Calculated properties

tetragonal magnesium germanide in #129 by MACE-MPA-0 (machine-learned potential) → structural energy difference relative to the Fm-3m form 87.79 meV/atom
Cs2SnCl6 in I4/mmm, started as P21/c by vdW-DF-cx → structural energy difference relative to the Fm-3m form 0.00 meV/atom
AgPd2Zn in P4/mmm, started as Cmmm by RPA@r2SCAN → structural energy difference relative to the Fm-3m form -21.25 meV/atom
MnCu2Ga in Fm-3m, started as I4/mmm by rSCAN (remark: doubtful: it includes the strain energy of another functional's geometry) → structural energy difference relative to the Fm-3m form 0.95 meV/atom
RbNa2Bi in Cmcm by HSE (remark: doubtful: it includes the strain energy of another functional's geometry) → structural energy difference relative to the Fm-3m form 13.13 meV/atom
tetragonal Ca2Rh intermetallic in #139 by OFR2 (remark: doubtful: it includes the strain energy of another functional's geometry) → structural energy difference relative to the Fm-3m form -72.21 meV/atom
VCu3 in Pmmn by LDA (VWN) (remark: doubtful: it includes the strain energy of another functional's geometry) → structural energy difference relative to the Fm-3m form -10.98 meV/atom
tetragonal copper germanide (Cu2Ge) in #129 by HSE (remark: doubtful: it includes the strain energy of another functional's geometry) → structural energy difference relative to the Fm-3m form -96.25 meV/atom